Computed values

formula, symmetry, case, theory, result
cubic PbTiF6, No. 225, -3% uniaxial strain parallel to [001], DFT-r2SCAN, static dielectric constant 13.2
orthorhombic Na2PtSe2, No. 36, +1.2% uniaxial strain parallel to [010], DFT (LDA), "energy relative to the unstrained cell 0.416 meV/atom; uniaxial stress, positive in tension 0.506 GPa"